Relaxed structures from a DFT study of these cases:
- (1-ethyl-1,4-cyclohexadiene)(ethylbenzene)ruthenium adsorbed on a full inhibitor layer of acetylacetone (enol) (bound by Hacac → C5H7O2* + ½ H2; 2.7 per nm²) on bare Cu(111)
- the reaction [C5H7O2]* + Ru(PhEt)(Et-chd) → [C5H7O2]Ru(PhEt)* + Et-chd (Ru(PhEt)(Et-chd) = (1-ethyl-1,4-cyclohexadiene)(ethylbenzene)ruthenium) at a full inhibitor layer of acetylacetone (enol) (bound by Hacac → C5H7O2* + ½ H2; 2.7 per nm²) on bare Cu(111)
- the reaction Ru(PhEt)(Et-chd) → Ru(PhEt)* + Et-chd* (Ru(PhEt)(Et-chd) = (1-ethyl-1,4-cyclohexadiene)(ethylbenzene)ruthenium) at a full inhibitor layer of acetylacetone (enol) (bound by Hacac → C5H7O2* + ½ H2; 2.7 per nm²) on bare Cu(111)
- (1-ethyl-1,4-cyclohexadiene)(ethylbenzene)ruthenium adsorbed on a full inhibitor layer of acetylacetone (enol) (bound by Hacac → C5H7O2* + ½ H2; 2.7 per nm²), less one molecule per cell, on bare Cu(111)
- the reaction Ru(PhEt)(Et-chd) → Ru(Et-chd)* + PhEt* (Ru(PhEt)(Et-chd) = (1-ethyl-1,4-cyclohexadiene)(ethylbenzene)ruthenium) at a full inhibitor layer of acetylacetone (enol) (bound by Hacac → C5H7O2* + ½ H2; 2.7 per nm²), less one molecule per cell, on bare Cu(111)
- the reaction Ru(PhEt)(Et-chd) → Ru(PhEt)* + Et-chd* (Ru(PhEt)(Et-chd) = (1-ethyl-1,4-cyclohexadiene)(ethylbenzene)ruthenium) at a full inhibitor layer of acetylacetone (enol) (bound by Hacac → C5H7O2* + ½ H2; 2.7 per nm²), less one molecule per cell, on bare Cu(111)
- the reaction [C5H7O2]* + Ru(PhEt)(Et-chd) → [C5H7O2]Ru(PhEt)* + Et-chd (Ru(PhEt)(Et-chd) = (1-ethyl-1,4-cyclohexadiene)(ethylbenzene)ruthenium) at a full inhibitor layer of acetylacetone (enol) (bound by Hacac → C5H7O2* + ½ H2; 2.7 per nm²), less one molecule per cell, on bare Cu(111)

They can include metastable forms and reference structures, such as a clean host or a free molecule. Learned potentials proposed many of the starting structures, and made any amorphous part.

A slab (C31Cu108H43O6Ru), relaxed in r2SCAN+rVV10 with the first 54 atoms held:
189
Lattice="13.0813 0 0 -6.5407 11.3288 0 0 0 27.5" pbc="T T F"
Cu 2.907 0 6
Cu 7.267 0 6
Cu 11.628 0 6
Cu 0.727 1.259 6
Cu 5.087 1.259 6
Cu 9.448 1.259 6
Cu -1.454 2.518 6
Cu 2.907 2.518 6
Cu 7.267 2.518 6
Cu 0.727 3.776 6
Cu 5.087 3.776 6
Cu 9.448 3.776 6
Cu -1.454 5.035 6
Cu 2.907 5.035 6
Cu 7.267 5.035 6
Cu -3.634 6.294 6
Cu 0.727 6.294 6
Cu 5.087 6.294 6
Cu -1.454 7.553 6
Cu 2.907 7.553 6
Cu 7.267 7.553 6
Cu -3.634 8.811 6
Cu 0.727 8.811 6
Cu 5.087 8.811 6
Cu -5.814 10.07 6
Cu -1.453 10.07 6
Cu 2.907 10.07 6
Cu 1.454 0 8.055
Cu 5.814 0 8.055
Cu 10.174 0 8.055
Cu -0.727 1.259 8.055
Cu 3.634 1.259 8.055
Cu 7.994 1.259 8.055
Cu 1.454 2.518 8.055
Cu 5.814 2.518 8.055
Cu 10.174 2.518 8.055
Cu -0.727 3.776 8.055
Cu 3.634 3.776 8.055
Cu 7.994 3.776 8.055
Cu -2.907 5.035 8.055
Cu 1.454 5.035 8.055
Cu 5.814 5.035 8.055
Cu -0.727 6.294 8.055
Cu 3.634 6.294 8.055
Cu 7.994 6.294 8.055
Cu -2.907 7.553 8.055
Cu 1.454 7.553 8.055
Cu 5.814 7.553 8.055
Cu -5.087 8.811 8.055
Cu -0.727 8.811 8.055
Cu 3.634 8.811 8.055
Cu -2.907 10.07 8.055
Cu 1.454 10.07 8.055
Cu 5.814 10.07 8.055
Cu 8.722 -0.001 10.115
Cu 13.066 0.004 10.096
Cu 10.883 1.246 10.131
Cu 2.156 1.255 10.096
Cu 6.538 1.259 10.101
Cu -0.008 2.501 10.095
Cu 4.35 2.5 10.075
Cu 8.718 2.496 10.148
Cu 2.176 3.766 10.076
Cu 6.536 3.76 10.088
Cu 10.891 3.763 10.137
Cu -0.023 5.024 10.116
Cu 4.359 5.023 10.075
Cu 8.71 5.017 10.107
Cu -2.192 6.268 10.099
Cu 2.177 6.279 10.088
Cu 6.545 6.289 10.114
Cu 0.008 7.538 10.079
Cu 4.352 7.542 10.073
Cu 8.72 7.542 10.131
Cu -2.199 8.81 10.123
Cu 2.172 8.8 10.083
Cu 6.54 8.787 10.093
Cu -4.361 10.043 10.101
Cu -0.028 10.051 10.114
Cu 4.362 10.066 10.1
Cu -2.18 11.308 10.097
Cu -1.406 7.524 12.047
Cu 2.88 0.017 12.082
Cu 5.053 1.256 12.121
Cu -1.437 2.542 12.119
Cu 2.905 2.511 12.132
Cu 9.479 3.744 12.143
Cu 0.77 3.779 12.108
Cu 5.027 3.761 12.101
Cu 2.908 5.016 12.113
Cu 7.188 5.057 12.109
Cu -3.611 6.272 12.111
Cu 0.761 6.281 12.136
Cu 5.049 6.276 12.117
Cu 2.919 7.525 12.11
Cu 0.734 8.798 12.118
Cu 5.073 8.771 12.121
Cu 2.895 10.015 12.108
Cu 7.255 10.053 12.075
Cu 5.061 11.228 12.148
Cu 0.698 11.307 12.107
Cu 0.77 1.25 12.168
Cu 9.437 1.199 12.233
Cu 7.184 2.46 12.155
Cu -1.377 5.03 12.227
Cu 7.215 7.536 12.19
Cu -3.631 8.805 12.19
Cu -1.458 10.092 12.218
O 12.296 1.233 13.647
O 7.976 3.876 13.623
O 8.561 7.746 13.861
O -2.597 5.038 13.951
O -2.322 9.449 14.007
O 9.421 1.259 14.25
H 4.224 5.613 14.674
H 3.874 0.695 14.831
H -0.77 7.39 14.756
H 0.061 9.73 14.813
C 12.361 1.177 14.944
H 2.46 3.934 14.894
C 7.937 3.966 14.913
C 0.294 7.576 14.876
C 0.765 8.914 14.914
H 2.531 10.189 14.948
H 6.241 7.707 14.965
C 8.277 8.274 14.996
C 2.162 9.176 15.024
C -2.947 9.937 15.005
H 1.199 0.308 15.1
H 1.197 2.059 15.129
H 0.83 5.494 15.091
C 1.193 6.511 15.089
H 6.303 2.63 15.169
H 5.88 4.327 15.193
C 10.294 4.709 15.163
C 3.054 8.105 15.194
C 2.581 6.77 15.311
H 4.113 8.305 15.318
C 9.886 1.141 15.41
C 0.664 1.177 15.499
C 6.63 3.608 15.538
H -0.828 4.076 15.621
C 3.569 5.664 15.561
C -4.09 9.334 15.561
C -2.447 11.236 15.567
C 9.033 4.337 15.676
C 7.066 7.724 15.685
H -1.36 11.211 15.678
C 11.258 1.111 15.774
C 2.96 4.292 15.8
H 3.734 3.563 16.047
H 7.261 6.684 15.966
C -1.602 4.698 16.08
H 7.887 1.156 16.18
H -1.186 5.702 16.194
H 4.212 5.955 16.4
H 3.626 0.165 16.517
C 8.898 0.984 16.543
H -4.478 9.758 16.478
H 0.687 1.158 16.589
H 6.664 3.613 16.627
H 2.233 4.309 16.616
H 6.782 8.293 16.57
H 11.464 1.038 16.835
H 8.941 4.247 16.751
Ru 1.452 7.962 16.796
H 2.417 11.295 16.943
H -1.842 4.298 17.064
H -1.578 9.209 17.148
H 9.123 1.67 17.361
H -1.892 7.505 17.403
C -1.516 8.411 17.891
H 0.479 10.305 18.039
C -0.084 8.225 18.299
C 0.817 9.319 18.351
H 2.076 5.772 18.454
H 3.662 7.724 18.523
C 1.699 6.781 18.581
C 2.592 7.878 18.62
H -3.456 8.855 18.769
H -0.347 6.169 18.872
H 2.757 9.99 19.011
C 0.306 7.01 19.122
C -2.416 8.746 19.083
C 2.061 9.171 19.202
H -2.1 9.679 19.557
H -2.376 7.96 19.84
H 0.253 7.156 20.216
H 1.875 9.142 20.289

A slab (C31Cu108H43O6Ru), relaxed in r2SCAN+rVV10 with the first 54 atoms held:
189
Lattice="13.0813 0 0 -6.5407 11.3288 0 0 0 27.5" pbc="T T F"
Cu 2.907 0 6
Cu 7.267 0 6
Cu 11.628 0 6
Cu 0.727 1.259 6
Cu 5.087 1.259 6
Cu 9.448 1.259 6
Cu -1.454 2.518 6
Cu 2.907 2.518 6
Cu 7.267 2.518 6
Cu 0.727 3.776 6
Cu 5.087 3.776 6
Cu 9.448 3.776 6
Cu -1.454 5.035 6
Cu 2.907 5.035 6
Cu 7.267 5.035 6
Cu -3.634 6.294 6
Cu 0.727 6.294 6
Cu 5.087 6.294 6
Cu -1.454 7.553 6
Cu 2.907 7.553 6
Cu 7.267 7.553 6
Cu -3.634 8.811 6
Cu 0.727 8.811 6
Cu 5.087 8.811 6
Cu -5.814 10.07 6
Cu -1.453 10.07 6
Cu 2.907 10.07 6
Cu 1.454 0 8.055
Cu 5.814 0 8.055
Cu 10.174 0 8.055
Cu -0.727 1.259 8.055
Cu 3.634 1.259 8.055
Cu 7.994 1.259 8.055
Cu 1.454 2.518 8.055
Cu 5.814 2.518 8.055
Cu 10.174 2.518 8.055
Cu -0.727 3.776 8.055
Cu 3.634 3.776 8.055
Cu 7.994 3.776 8.055
Cu -2.907 5.035 8.055
Cu 1.454 5.035 8.055
Cu 5.814 5.035 8.055
Cu -0.727 6.294 8.055
Cu 3.634 6.294 8.055
Cu 7.994 6.294 8.055
Cu -2.907 7.553 8.055
Cu 1.454 7.553 8.055
Cu 5.814 7.553 8.055
Cu -5.087 8.811 8.055
Cu -0.727 8.811 8.055
Cu 3.634 8.811 8.055
Cu -2.907 10.07 8.055
Cu 1.454 10.07 8.055
Cu 5.814 10.07 8.055
Cu 13.068 0.002 10.103
Cu 6.522 1.24 10.083
Cu 10.891 1.247 10.127
Cu 2.153 1.256 10.095
Cu -0.012 2.505 10.1
Cu 4.359 2.489 10.104
Cu 8.728 2.499 10.117
Cu 2.176 3.766 10.072
Cu 6.537 3.777 10.093
Cu 10.895 3.774 10.14
Cu -0.032 5.023 10.122
Cu 4.353 5.019 10.078
Cu 8.707 5.022 10.094
Cu -2.193 6.265 10.119
Cu 2.174 6.275 10.082
Cu 6.54 6.277 10.097
Cu -4.355 7.546 10.12
Cu -0.001 7.538 10.083
Cu 4.356 7.538 10.077
Cu -2.192 8.818 10.13
Cu 2.172 8.8 10.093
Cu 6.529 8.801 10.068
Cu -4.365 10.045 10.095
Cu -0.028 10.045 10.118
Cu 4.361 10.063 10.109
Cu -2.182 11.312 10.116
Cu 2.193 11.328 10.11
Cu 2.844 0.007 12.071
Cu 2.898 2.516 12.126
Cu 7.216 2.501 12.074
Cu -1.458 2.558 12.116
Cu 9.431 3.737 12.119
Cu 0.77 3.78 12.1
Cu 5.058 3.765 12.129
Cu 2.913 5.01 12.111
Cu -3.638 6.322 12.121
Cu 0.757 6.281 12.117
Cu 5.067 6.271 12.119
Cu -1.419 7.52 12.076
Cu 2.92 7.51 12.1
Cu 7.216 7.555 12.103
Cu 0.731 8.777 12.132
Cu 5.077 8.764 12.129
Cu 2.904 10.02 12.133
Cu 7.245 10.028 12.1
Cu 5.06 11.234 12.149
Cu 0.748 11.302 12.06
Cu 0.753 1.25 12.17
Cu 9.431 1.23 12.226
Cu 5.069 1.272 12.175
Cu 7.197 5.023 12.155
Cu -3.676 8.797 12.2
Cu -1.482 10.046 12.219
Cu -1.434 5.044 12.274
O 12.248 1.301 13.646
O 8.707 5.029 13.649
O 5.277 0.032 13.904
O -2.745 8.97 14.043
O 9.37 1.625 14.205
O -1.519 4.793 14.293
H 3.79 5.568 14.505
H -0.4 8.738 14.741
H 1.062 10.759 14.674
C 0.675 8.626 14.838
C 1.507 9.777 14.803
C 12.287 1.289 14.944
H 4.511 2.394 14.925
C 8.624 5.119 14.94
C 4.641 0.286 14.99
H 6.813 6.22 15.021
H 0.586 6.457 14.996
C 1.236 7.323 15.033
H 7.875 8.707 15.01
H 0.993 0.172 15.139
H 1.64 4.49 15.126
H 6.605 4.488 15.127
C -3.258 9.524 15.068
C 2.89 9.644 15.051
H 3.541 10.507 15.068
H 1.226 1.901 15.152
C 2.631 7.175 15.239
C 3.429 8.347 15.29
C 9.824 1.619 15.378
C -2.01 4.815 15.449
C 0.568 1.106 15.523
C 7.24 5.314 15.47
C 3.298 5.847 15.455
H 4.488 8.248 15.507
C 4.913 1.626 15.6
H 5.992 1.788 15.647
C -2.833 10.761 15.582
C -4.386 8.795 15.734
C 11.178 1.437 15.759
C 9.709 5.023 15.792
C 2.385 4.717 15.894
H -4.061 7.777 15.97
H 2.963 3.808 16.065
H 8.038 2.459 16.182
H 4.109 5.987 16.177
H -0.38 3.784 16.355
C 8.813 1.757 16.487
H -3.304 11.106 16.493
H 0.573 1.095 16.613
H 4.471 1.741 16.589
C -1.046 4.611 16.593
H 7.206 5.387 16.557
H -4.745 9.291 16.635
H 8.346 0.778 16.651
H -0.424 5.502 16.706
H 11.37 1.425 16.825
H 1.864 4.973 16.819
Ru 1.802 8.648 16.753
H 9.487 5.065 16.851
H -1.495 9.017 17.058
H -1.294 7.297 17.34
H 9.259 2.084 17.425
H -1.551 4.42 17.54
C -1.205 8.281 17.811
H 0.145 10.666 17.831
C 0.215 8.536 18.228
C 0.754 9.848 18.21
H 3.005 6.85 18.531
H 3.94 9.192 18.493
C 2.344 7.709 18.597
C 2.871 9.025 18.577
H -3.196 8.159 18.687
H 2.387 11.107 18.84
H 0.568 6.53 18.921
C -2.167 8.356 19
C 0.935 7.541 19.122
C 1.963 10.129 19.076
H -2.134 9.345 19.462
H -1.906 7.623 19.767
H 0.818 7.724 20.205
H 1.764 10.108 20.162

A slab (C15Cu108H21O6), relaxed in r2SCAN+rVV10 with the first 54 atoms held:
150
Lattice="13.0813 0 0 -6.5407 11.3288 0 0 0 25" pbc="T T F"
Cu 2.907 0 6
Cu 7.267 0 6
Cu 11.628 0 6
Cu 0.727 1.259 6
Cu 5.087 1.259 6
Cu 9.448 1.259 6
Cu -1.454 2.518 6
Cu 2.907 2.518 6
Cu 7.267 2.518 6
Cu 0.727 3.776 6
Cu 5.087 3.776 6
Cu 9.448 3.776 6
Cu -1.454 5.035 6
Cu 2.907 5.035 6
Cu 7.267 5.035 6
Cu -3.634 6.294 6
Cu 0.727 6.294 6
Cu 5.087 6.294 6
Cu -1.454 7.553 6
Cu 2.907 7.553 6
Cu 7.267 7.553 6
Cu -3.634 8.811 6
Cu 0.727 8.811 6
Cu 5.087 8.811 6
Cu -5.814 10.07 6
Cu -1.453 10.07 6
Cu 2.907 10.07 6
Cu 1.454 0 8.056
Cu 5.814 0 8.056
Cu 10.174 0 8.056
Cu -0.727 1.259 8.056
Cu 3.634 1.259 8.056
Cu 7.994 1.259 8.056
Cu 1.454 2.518 8.056
Cu 5.814 2.518 8.056
Cu 10.174 2.518 8.056
Cu -0.727 3.776 8.056
Cu 3.634 3.776 8.056
Cu 7.994 3.776 8.056
Cu -2.907 5.035 8.056
Cu 1.454 5.035 8.056
Cu 5.814 5.035 8.056
Cu -0.727 6.294 8.056
Cu 3.634 6.294 8.056
Cu 7.994 6.294 8.056
Cu -2.907 7.553 8.056
Cu 1.454 7.553 8.056
Cu 5.814 7.553 8.056
Cu -5.087 8.811 8.056
Cu -0.727 8.811 8.056
Cu 3.634 8.811 8.056
Cu -2.907 10.07 8.056
Cu 1.454 10.07 8.056
Cu 5.814 10.07 8.056
Cu 13.069 0.001 10.102
Cu 6.526 1.234 10.091
Cu 10.893 1.246 10.119
Cu 2.156 1.257 10.095
Cu -0.011 2.508 10.103
Cu 4.364 2.488 10.105
Cu 8.727 2.499 10.11
Cu 2.181 3.772 10.075
Cu 6.537 3.777 10.096
Cu 10.893 3.769 10.127
Cu -0.022 5.025 10.11
Cu 4.35 5.023 10.084
Cu 8.706 5.022 10.098
Cu -2.194 6.273 10.117
Cu 2.178 6.279 10.089
Cu 6.535 6.276 10.105
Cu -0.003 7.536 10.081
Cu 4.351 7.537 10.086
Cu 8.723 7.545 10.12
Cu -2.188 8.818 10.136
Cu 2.176 8.795 10.079
Cu 6.524 8.799 10.072
Cu -4.366 10.046 10.09
Cu -0.033 10.045 10.125
Cu 4.361 10.063 10.105
Cu -2.176 11.307 10.125
Cu 2.187 11.323 10.106
Cu 2.849 0.006 12.065
Cu -1.461 2.544 12.113
Cu 2.898 2.525 12.119
Cu 7.216 2.499 12.071
Cu 9.425 3.733 12.113
Cu 0.776 3.784 12.097
Cu 5.056 3.779 12.13
Cu 2.91 5.027 12.135
Cu -3.638 6.319 12.125
Cu 0.76 6.29 12.128
Cu 5.058 6.28 12.137
Cu -1.405 7.518 12.095
Cu 2.907 7.524 12.138
Cu 7.215 7.553 12.11
Cu 0.747 8.773 12.12
Cu 5.069 8.768 12.136
Cu 2.898 10.008 12.126
Cu 7.246 10.026 12.099
Cu 5.056 11.233 12.144
Cu 0.751 11.28 12.088
Cu 0.763 1.249 12.17
Cu 9.421 1.206 12.191
Cu 5.066 1.287 12.175
Cu -1.425 5.046 12.202
Cu 7.195 5.028 12.171
Cu -3.683 8.793 12.184
Cu -1.456 10.044 12.269
O 12.294 1.283 13.637
O 8.727 4.988 13.66
O 5.265 0.201 13.907
O -2.598 9.082 13.932
O 9.471 1.72 14.112
O -1.565 4.531 14.121
C 12.284 1.108 14.924
C 4.643 0.381 15.01
H 4.237 2.457 14.98
C 8.706 5.029 14.957
H 8.132 8.564 15.033
C -3.06 9.513 15.042
H -5.603 11.232 15.028
H 6.683 4.447 15.214
H 6.931 6.174 15.153
C 9.825 1.448 15.289
H 1.237 1.607 15.27
C -1.921 4.674 15.318
C 0.537 0.8 15.515
C 4.765 1.742 15.625
H 5.814 2.045 15.628
C 7.353 5.245 15.553
C -2.701 10.739 15.618
C 11.146 1.171 15.711
C -4.088 8.649 15.708
C 9.831 4.896 15.754
H -3.686 7.639 15.832
H 8.012 0.64 16.035
H -0.154 3.792 16.115
C 8.723 1.423 16.315
H 8.189 2.375 16.281
C -0.825 4.62 16.348
H -0.237 5.539 16.269
H 0.501 0.65 16.594
H 4.353 1.791 16.631
H 7.369 5.283 16.641
H -3.159 10.996 16.563
H -4.415 9.041 16.669
H 11.287 0.985 16.768
H 9.674 4.961 16.823
H 9.082 1.242 17.327
H -1.2 4.524 17.366

A slab (C31Cu108H43O6Ru), relaxed in r2SCAN+rVV10 with the first 54 atoms held:
189
Lattice="13.0813 0 0 -6.5407 11.3288 0 0 0 27.5" pbc="T T F"
Cu 2.907 0 6
Cu 7.267 0 6
Cu 11.628 0 6
Cu 0.727 1.259 6
Cu 5.087 1.259 6
Cu 9.448 1.259 6
Cu -1.454 2.518 6
Cu 2.907 2.518 6
Cu 7.267 2.518 6
Cu 0.727 3.776 6
Cu 5.087 3.776 6
Cu 9.448 3.776 6
Cu -1.454 5.035 6
Cu 2.907 5.035 6
Cu 7.267 5.035 6
Cu -3.634 6.294 6
Cu 0.727 6.294 6
Cu 5.087 6.294 6
Cu -1.454 7.553 6
Cu 2.907 7.553 6
Cu 7.267 7.553 6
Cu -3.634 8.811 6
Cu 0.727 8.811 6
Cu 5.087 8.811 6
Cu -5.814 10.07 6
Cu -1.453 10.07 6
Cu 2.907 10.07 6
Cu 1.454 0 8.055
Cu 5.814 0 8.055
Cu 10.174 0 8.055
Cu -0.727 1.259 8.055
Cu 3.634 1.259 8.055
Cu 7.994 1.259 8.055
Cu 1.454 2.518 8.055
Cu 5.814 2.518 8.055
Cu 10.174 2.518 8.055
Cu -0.727 3.776 8.055
Cu 3.634 3.776 8.055
Cu 7.994 3.776 8.055
Cu -2.907 5.035 8.055
Cu 1.454 5.035 8.055
Cu 5.814 5.035 8.055
Cu -0.727 6.294 8.055
Cu 3.634 6.294 8.055
Cu 7.994 6.294 8.055
Cu -2.907 7.553 8.055
Cu 1.454 7.553 8.055
Cu 5.814 7.553 8.055
Cu -5.087 8.811 8.055
Cu -0.727 8.811 8.055
Cu 3.634 8.811 8.055
Cu -2.907 10.07 8.055
Cu 1.454 10.07 8.055
Cu 5.814 10.07 8.055
Cu 2.176 1.247 10.105
Cu 6.548 1.254 10.093
Cu 10.916 1.268 10.103
Cu -0.007 2.516 10.122
Cu 4.341 2.502 10.094
Cu 8.713 2.512 10.091
Cu 10.901 3.747 10.126
Cu 2.166 3.767 10.103
Cu 6.545 3.759 10.1
Cu 0.002 5.03 10.096
Cu 4.34 5.018 10.081
Cu 8.713 5.027 10.125
Cu -2.21 6.286 10.118
Cu 2.173 6.296 10.109
Cu 6.535 6.266 10.093
Cu -0.003 7.546 10.086
Cu 4.324 7.536 10.093
Cu 8.721 7.531 10.133
Cu -2.192 8.806 10.111
Cu 2.167 8.789 10.105
Cu 6.548 8.807 10.092
Cu -0.014 10.04 10.123
Cu -4.377 10.051 10.115
Cu 4.346 10.057 10.069
Cu -2.182 11.302 10.09
Cu 2.168 11.311 10.066
Cu 6.548 11.309 10.12
Cu 2.916 0.019 12.088
Cu 0.691 1.192 12.11
Cu 9.441 1.195 12.071
Cu 5.105 1.256 12.097
Cu 7.236 2.439 12.148
Cu 2.966 2.529 12.142
Cu 9.501 3.744 12.11
Cu 0.704 3.848 12.141
Cu 5.055 3.779 12.104
Cu -1.454 5.035 12.099
Cu 2.898 5.073 12.138
Cu 7.195 5.052 12.149
Cu 5.062 6.277 12.095
Cu -1.415 7.533 12.11
Cu 7.214 7.526 12.103
Cu -3.654 8.736 12.13
Cu 5.065 8.788 12.052
Cu 2.893 10.06 12.089
Cu 0.729 11.303 12.116
Cu 5.051 11.289 12.091
Cu 11.629 2.48 12.245
Cu 0.719 6.3 12.165
Cu 2.877 7.554 12.245
Cu 0.741 8.804 12.224
Cu 7.245 10.032 12.212
Cu -1.399 10.052 12.181
Cu 9.447 6.261 12.253
O 1.49 2.449 13.599
O 8.043 3.681 13.596
O -3.007 10.059 13.654
H 4.262 7.732 14.1
O 8.721 6.418 14.227
H -1.456 6.744 14.237
O 7.197 10.024 14.211
O -1.325 2.465 14.266
H 3.426 10.095 14.252
Ru 1.361 7.468 14.444
H 0.323 5.062 14.716
H 3.345 5.233 14.655
C 3.429 7.989 14.763
H 3.541 1.429 14.852
H 8.567 1.463 14.894
C 1.613 2.289 14.885
C 8.133 3.541 14.888
C -2.971 10.27 14.934
H 5.394 0.008 14.968
H 6.873 1.858 15.106
H 3.532 3.154 15.083
C 3.188 9.442 15.104
H 1.07 10.21 15.064
H -0.985 9.616 15.223
H 5.578 5.991 15.323
C -1.112 6.587 15.259
C 3.02 2.235 15.375
C 7.886 2.16 15.397
C -0.844 2.295 15.411
C 8.453 5.97 15.369
C 1.707 9.388 15.371
C -5.449 10.173 15.375
C -0.097 5.661 15.524
C -1.601 10.481 15.484
C 0.536 2.186 15.74
C 8.352 4.6 15.738
C 3.483 5.614 15.679
C 2.991 7.028 15.724
C -4.087 10.318 15.751
H 5.265 4.419 16.045
H 3.776 9.806 15.963
C 4.954 5.467 16.051
H -2.552 7.941 16.074
H 8.47 7.952 16.193
H 2.864 4.995 16.334
C -1.781 7.218 16.306
H 5.845 10.921 16.251
H 10.573 1.375 16.371
C 1.319 8.466 16.366
H 3.094 2.086 16.452
H 8.001 2.081 16.477
C 11.247 2.217 16.546
H 10.639 3.125 16.535
C 8.133 6.956 16.462
H 6.088 9.195 16.46
C 6.597 10.163 16.472
H 7.05 6.98 16.599
H -1.585 10.64 16.562
H 0.769 2.038 16.787
H 8.282 4.392 16.799
H 0.343 8.513 16.832
H -3.897 10.49 16.803
C 0.157 5.325 16.864
H 5.155 5.874 17.046
C 2.422 7.639 16.991
H 0.89 4.561 17.09
H 8.573 6.649 17.411
H 11.722 2.105 17.52
H 7.017 10.338 17.462
C -1.495 6.924 17.633
H 3.157 8.231 17.564
H 2.018 6.875 17.652
C -0.525 5.943 17.893
H -2.967 8.29 18.325
C -2.192 7.648 18.754
H -0.297 5.671 18.919
H -1.477 8.322 19.242
H 9.575 6.026 19.362
C -2.803 6.73 19.811
H -2.038 6.145 20.323
H -3.336 7.308 20.567
